Simulation summary

We ran rev-vdW-DF2 on W2NCl8 [P-1] (remark: doubtful) and found that its density of electronic states g(E) within roughly 0.4 eV on either side of the Fermi level is 0.422 states/eV per atom.
We ran vdW-DF on intermetallic Ta4Co6AgCu [Cm] and found that its density of electronic states g(E) within roughly 0.4 eV on either side of the Fermi level is 1.252 states/eV per atom.
We ran BLYP on Mn3Co3S8 [R-3m] and found that its density of electronic states g(E) within roughly 0.4 eV on either side of the Fermi level is 0.620 states/eV per atom, its spin polarization near the Fermi level is 13.40 % and its largest on-site spin moment is 2.749 μB.
When titanium tungsten vanadium nitride (Ti3W2VN6) [Amm2] (at 6 GPa) is calculated with DFT-LDA, the density of electronic states g(E) within roughly 0.4 eV on either side of the Fermi level is 0.401 states/eV per atom.
When zirconium platinum silicide (ZrPtSi) [P4222] (+1% uniaxial strain along [100], other dimensions held) is calculated with DFT (PBEsol), the density of electronic states g(E) within roughly 0.4 eV on either side of the Fermi level is 0.691 states/eV per atom, the E_strained − E_unstrained is 0.919 meV per atom and the uniaxial stress (+ tensile, − compressive) is 1.856 GPa.
When Ti2VCN2 [C2] (C2 order) is calculated with r2SCAN meta-GGA, the density of electronic states g(E) within roughly 0.4 eV on either side of the Fermi level is 0.343 states/eV per atom.
When titanium iridium oxide (TiIrO4) [Pmmm] is calculated with DFT-LDA, the density of electronic states g(E) within roughly 0.4 eV on either side of the Fermi level is 0.264 states/eV per atom.
We ran r2SCAN meta-GGA on titanium niobium silicide (TiNbSi4) [P21/m] (on the lattice of TiVSi4) and found that its density of electronic states g(E) within roughly 0.4 eV on either side of the Fermi level is 0.351 states/eV per atom.